Calculated properties

r2SCAN predicts that GaAl3N4 (space group Cc) has a ΔHf of -1.44 eV atom⁻¹.
rev-vdW-DF2 predicts that CaFeCO2 (space group P4/mmm, no. 123) (using the SrFeCO2 cell parameters) has a density of electronic states g(E) within roughly 0.2 eV on either side of the Fermi level of 0.366 states/eV per atom, a degree of spin polarisation around EF of -9.71 % and a highest spin magnetic moment among all atomic sites of 2.006 Bohr magnetons.
LDA predicts that β-silicon nitride (initially P63/m) has a compression modulus of 247 GPa. Measurements on it find a bulk modulus of 225 GPa (β, ceramic, sintered with 2 wt% Al2O3 and 6 wt% Y2O3, over 99.5% dense).
PBEsol predicts that an ultrathin sheet of ordered SnS0.5Se1.5 (using the W2SSe3 cell parameters) (remark: doubtful: a control may not isolate what it is meant to, or may not be quite as described) has a work function Φ of 5.72 eV.
PET-OMAD-S (machine-learned potential) gives RbMgBi (space group P4/nmm) a volume per atom of 35.0 Å3/atom.
PBEsol gives Ge3S2Se (space group P-3m1) a compression modulus of 71 GPa.
CHGNet 0.3.0 (machine-learned potential) predicts that ScAlN2 (space group C2/m) (+3% biaxial strain in the (001) plane) has a volume per atom of 10.4 Å3/atom.
MACE-MPA-0 (machine-learned potential) predicts that BaSrHfPbO6 (space group F-43m, no. 216) has a lowest Γ-point phonon frequency excluding acoustic modes (imaginary reported as negative) of -153.1 cm⁻¹.